Simulation summary

one Fe atom on free-standing monolayer h-BN with a 21.8° tilt boundary of pentagons and heptagons, with B-B bonds, where it lands from above by r2SCAN+rVV10 -> Bader charge on the Fe atom 0.28 e, Hirshfeld atomic spin moment, Fe 3.69 μB, total spin magnetic moment 4 μB, shortest Fe–B distance d_min 2.13 Å
cubic Si in Fd-3m, interstitial Fe at the (111) extrinsic stacking fault, in the q = 0 charge state by r2SCAN (VASP) -> Bader charge of Fe at the lowest-energy site in or adjacent to the fault -0.1 e, closest iron–silicon contact at the energetically preferred site in or adjoining the fault 2.196 Å, Bader charge on Fe in the bulk-like region far from the fault 0.2 e, shortest nearest-neighbour distance d(Fe–Si) at a site remote from the fault 2.390 Å, V_rel (far from the fault) 0.3 Å³
1T-SnS2 monolayer, free-standing, with adjacent upper-face and lower-face S vacancies at minimum separation and one Fe atom, at its adsorption site by r2SCAN+rVV10 -> Bader charge on the Fe atom 0.47 e, Hirshfeld atomic spin moment, Fe 2.13 μB, total spin magnetic moment 2 μB, shortest Fe–S distance d_min 2.19 Å, shortest Fe–Sn distance d_min 2.46 Å
W in Im-3m, Fe on W's site at the top of the slip by 1/2[1-11] on (110) by DFT-r2SCAN -> Q_Bader(Fe), site nearest the fault plane 0.06 e, d_min(Fe–X) at the site nearest the fault plane, X = any neighboring atom 2.709 Å, Bader charge on Fe in the bulk-like region far from the fault 0.11 e, nearest-neighbor distance of Fe far from the fault 2.73 Å, V_rel (far from the fault) -3.0 Å³
Fe adatom on free-standing graphene with a divacancy, at its adsorption site by r2SCAN+rVV10 -> Bader charge on the Fe atom 1.24 e, Hirshfeld atomic spin moment, Fe 3.17 μB, total spin magnetic moment 4 μB, shortest Fe–C distance d_min 1.94 Å
cubic InP in F-43m, substitutional Fe on the In site at the (111) intrinsic stacking fault, in the q = 0 charge state by r2SCAN (VASP) -> Q_Bader(Fe), site nearest the fault plane 0.9 e, distance from Fe on the site closest to the fault plane to its nearest P neighbor 2.376 Å, off-center displacement of Fe at the site closest to the fault plane 0.01 Å, Bader charge on Fe in the bulk-like region far from the fault 0.9 e, shortest nearest-neighbour distance d(Fe–P) at a site remote from the fault 2.375 Å, off-center displacement of Fe far from the fault 0.01 Å
tetragonal CuAl2 in I4/mcm, iron diffusion by exchange with a vacancy, occupying the Al lattice site, associated with a missing Al atom by DFT-r2SCAN -> Q_Bader(Fe), lowest-energy state -0.14 e, magnetic moment of Fe in the lowest-energy state 2.85 μB, ΔV_rel (ground state) -7.4 Å³, shortest Fe-Al distance in the lowest-energy state 2.56 Å, shortest Fe-Cu distance in the lowest-energy state 2.62 Å
cubic ZnTe in F-43m, substitutional Fe on the Zn site at the (111) intrinsic stacking fault, in the q = +1 charge state by DFT-r2SCAN -> Q_Bader(Fe), site nearest the fault plane 0.85 e, d_min(Fe–X) at the site nearest the fault plane, X = any neighboring atom 2.617 Å, Bader charge on Fe in the bulk-like region far from the fault 0.84 e, nearest-neighbor distance of Fe far from the fault 2.618 Å
Cu in Fm-3m, Fe on Cu's site at the intrinsic stacking fault on (111) by DFT-r2SCAN (remark: an electronic state is unsure) -> Q_Bader(Fe), site nearest the fault plane 0.43 e, d_min(Fe–X) at the site nearest the fault plane, X = any neighboring atom 2.532 Å, Bader charge on Fe in the bulk-like region far from the fault 0.42 e, nearest-neighbor distance of Fe far from the fault 2.535 Å, V_rel (far from the fault) 1.4 Å³